Simulation summary

According to DFT (PBEsol), Fe2Pd7 (Fmmm) has a density of electronic states g(E) within roughly 0.2 eV on either side of the Fermi level of 0.794 states/eV per atom, a spin polarisation of the electronic states near the Fermi level of -47.78 %, a Hill shear modulus of 71.14 GPa, an E_Hill of 190.4 GPa, a maximum atom-resolved spin moment of 3.231 μ_B and a Poisson's ratio νH in the Hill approximation of 0.338.